Simulation summary

RbAu3PI (space group P3m1), +3% shear strain between [11-20] and [0001] | LDA (remark: doubtful: it relaxed to a cell whose proportions differ from the given one's by over 8%) | E_strained − E_unstrained: 1.173 meV per atom | shear stress: 0.463 GPa
MoS2 (molybdenum(IV) sulfide), 2D form, +1.6% in-plane uniaxial strain perpendicular to the shortest lattice vector, other dimensions fixed | PBEsol | E_strained − E_unstrained: 3.011 meV per atom | σ2D (uniaxial, tensile positive): 2.163 N/m